- SiHI2 adsorbed on Si-terminated IrSi(011) (axes b < a < c) precovered with 2.5 CH2CHCH2 per nm², surface cell area 1.57 nm²: rev-vdW-DF2 (remark: the layer rearranges into a higher form than its reference, and a lower one may exist) nearest-neighbour Si_ads–Ir_surf distance 2.29 Å, nearest-neighbour H_ads–Ir_surf distance 1.81 Å, nearest-neighbour I_ads–Si_surf distance 2.83 Å, maximum I–Si bond distance in the adsorbate 2.66 Å, intra-adsorbate Si–H bond length 1.67 Å